Calculated properties

Formula; Symmetry; Case; Method; Remark; Result
Nb-Mo-Mn compound Nb6Mo5Mn; Immm, #71; (001)-oriented surface, slab thickness = 20.2 Å; r2SCAN; -; surface energy 2.8 J/m^2
Au2Ag3In2; C2/m; Cu substituting for Ag (next to 5 Ag, 4 Au and 3 In), 1 in 12; r2SCAN; -; energy of substitution 0.3 eV
ordered Hf0.75Zr2.25O; R32, #155; substitutional S impurity at the O site (next to 3 Hf and 3 Zr), 1 of 8 replaced; r2SCAN; -; electronic DOS in a window of about ±0.4 eV centered on the Fermi energy 0.548 states/eV per atom
hafnium cobalt germanide HfCoGe; Pnma, #62; (001)-oriented surface, slab thickness = 10.7 Å; HSE06; -; vacuum work function 3.7 eV
Zr-Pt-Pd compound Zr6PtPd; Pm-3, #200; substitutional Hf impurity at the Zr site, 1 of 24 replaced; OFR2; -; electronic DOS in a window of about ±0.4 eV centered on the Fermi energy 1.120 states/eV per atom
La3Ni4Si2; C2/m; -; HSE12; -; electronic DOS in a window of about ±0.2 eV centered on the Fermi energy 0.529 states/eV per atom
Cu5Ge; C2/m; neutral Ge-on-Cu antisite (site 2 of 3), 36-atom cell; PBEsol; -; electronic DOS in a window of about ±0.4 eV centered on the Fermi energy 0.295 states/eV per atom
zirconium vanadium telluride ZrVTe4; P2/m, #10; -; HSE06+D3(BJ); -; magnetic moment per atom 0.3 μ_B/atom
Mo3WSe5Te3; Pm, #6; neutral Mo vacancy (site 2 of 3), 24 atoms per supercell; r2SCAN+rVV10; -; "avg. 1NN radial relaxation around the defect (+ outward, − inward) -0.035 Å; maximum host-atom displacement Δr_max 0.376 Å"
Ta-Mo compound Ta7Mo; -; (100) thin film, t_film ≈ 9 Å, surface ∥ parent {110}_cubic, outermost Mo → Cr; HSE06; -; vacuum work function 4.8 eV
cadmium mercury telluride Cd2HgTe3; C2, #5; substitutional vanadium impurity at the Cd site, with 5.56% vanadium; r2SCAN; -; "total magnetization of the cell 3.002 μB; largest local spin magnetic moment μ_spin 2.572 μB"
strontium indium phosphide SrInP; Pnma, #62; (100)-oriented surface, slab thickness = 14.8 Å; LDA; -; electronic DOS in a window of about ±0.2 eV centered on the Fermi energy 0.430 states/eV per atom
Ti2TaC2N; P-3m1; (10-10) surface, 10.6 Å film; PBEsol; -; surface energy 3.8 J/m^2
magnesium lead sulfide Mg2Pb3S5; C2/m, #12; substitutional Na impurity at the Mg site, 1 of 6 replaced; PBEsol; doubtful; energy of substitution 1.1 eV
Ag3AlGa2S6; P31m; -; PBEsol; doubtful; "average electronic part of the relative permittivity 9.824; directionally averaged long-wavelength refractive index 3.134"
Ta-W-Pt compound Ta5W4Pt; P4/mmm, #123; -; MACE-MPA-0 (machine-learned potential); -; "G_VRH 92.38 GPa; VRH Young's modulus 249.4 GPa; C11 427.6 GPa; C12 204.8 GPa; C13 206.5 GPa; C33 402.8 GPa"
hafnium vanadium tungsten oxide HfV2WO10; P4, #75; neutral interstitial O, 28 atoms per supercell; HSE06; -; "calculated largest Eg near the Fermi energy 2.288 eV; calculated electronic gap between occupied and empty levels 2.288 eV"
rhodium silver silicide Rh2AgSi; P4/mmm, #123; -; r2SCAN; -; "cell parameter a 2.867 Å; c 6.839 Å; density 10.10 g/cc; average nearest-neighbor distance 2.557 Å; shortest interatomic contact 2.453 Å"
Hf4TaMo3Nb4; I4mm; -; LDA; -; calculated energy gap 0.0 eV
B3P2As; P3m1, #156; -; PBEsol; -; "cell parameter a 3.258 Å; c 7.982 Å"
LaBi2Sb2; Cmcm; (100) surface, 9.0 Å film; HSE06; doubtful: it includes the strain energy of another functional's geometry; surface energy 0.5 J/m^2
Zr6AuSn2; P31m; neutral Au-on-Zr antisite (13-fold site), 27-atom cell, from the pure elements; PET-MAD-S 1.6 (machine-learned potential); -; ΔEf 1.0 eV
strontium manganese nickel oxide Sr3Mn2NiO9; P-3m1, #164; -; r2SCAN; -; ΔHf -2.3 eV/atom
Sr2MgRhO6; I4/m; -; r2SCAN; not the ground state; volume per atom 12 Å³ per atom